Simulation summary

[rev-vdW-DF2] CH3CCH on Ni(111): minimum bond length from adsorbed-species carbon to surface nickel = 1.95 Å, r(C–H) within the adsorbate = 1.10 Å, longest C-C bond length in the adsorbate = 1.51 Å
[rev-vdW-DF2] Ni/Si-terminated NiSi(111) with adsorbed CH3C(CH2)NC (remark: the surface itself rearranges): minimum bond length from adsorbed-species carbon to surface nickel = 1.88 Å, minimum bond length from adsorbed-species carbon to surface silicon = 1.89 Å, minimum bond length from adsorbed-species nitrogen to surface silicon = 1.86 Å, d_max(C-N) within the adsorbate = 1.51 Å, longest C-C bond length in the adsorbate = 1.54 Å
[rev-vdW-DF2] cyclo[CH2CH2CH2CH2CH]* on Ni-terminated δ-Ni2Si(100) (b < a < c setting): minimum bond length from adsorbed-species carbon to surface nickel = 2.00 Å, minimum bond length from adsorbed-species hydrogen to surface nickel = 1.70 Å, longest C-C bond length in the adsorbate = 1.54 Å, r(C–H) within the adsorbate = 1.20 Å
[rev-vdW-DF2] Al/Ni-terminated NiAl(110) with adsorbed CH3C(CH)N: minimum bond length from adsorbed-species carbon to surface nickel = 1.99 Å, minimum bond length from adsorbed-species carbon to surface aluminum = 2.27 Å, minimum bond length from adsorbed-species nitrogen to surface aluminum = 1.91 Å, minimum bond length from adsorbed-species nitrogen to surface nickel = 2.06 Å, d_max(C-H) within the adsorbate = 1.11 Å, longest C-C bond length in the adsorbate = 1.50 Å